Compound	Case	Theory	Remark	Result
Fe/1H-MoSe₂ free-standing monolayer with a four-Se vacancy cluster made of two adjacent empty columns (one Fe atom)	-	r2SCAN+rVV10	this method missed its lab check	binding energy at the most stable site, relative to the free atom (positive = bound) 4.40 eV; saddle-point energy for passing through, measured from the free-atom limit -3.85 eV; E_f at the lowest-energy site (μ_Fe = bulk Fe) 0.48 eV; ΔE_TS for passing through the sheet (ref. bulk Fe) 1.03 eV; energy at the most stable site relative to an adatom on the pristine sheet -2.73 eV; transition-state energy of through-layer migration, adatom on the pristine layer as reference -2.18 eV
Ru(0001) with a quarter monolayer of atomic oxygen adsorbed at hcp hollows in a (2×2) arrangement	C atom (bonded to 2 O and C) of intact adsorbed tBuCOOH, coverage 0.99 per nm²	r2SCAN ΔSCF on r2SCAN+rVV10 geometries	not checked against measurements	core-level C 1s binding-energy shift (relative to C bonded to 2 O and C in gaseous tBuCOOH, after adding the adsorbate-free surface's work function) -1.93 eV; initial-state part of the C 1s shift (relative to C bonded to 2 O and C in gaseous tBuCOOH, after adding the adsorbate-free surface's work function) 1.59 eV; final-state (screening) part of the C 1s shift (relative to C bonded to 2 O and C in gaseous tBuCOOH, after adding the adsorbate-free surface's work function) -3.52 eV